Computed values

LaIrSbO (P4/nmm), (100) surface, 8.4 Å film; TM; work function 3.5 eV
La10Sn4O3 (I4/mmm), Bi_Sn center (9-fold site), 1 in 8; GGA-PBEsol; density of states within about 0.4 eV of the Fermi level 0.872 states/eV per atom
KRbCa2As2 (P4mm); PBEsol+D3(BJ); theoretical band gap 1.5 eV
Ga2SSeTe (Cc), (010) surface plane, 10.3 Å film; DFT-LDA; ionization energy 5.3 eV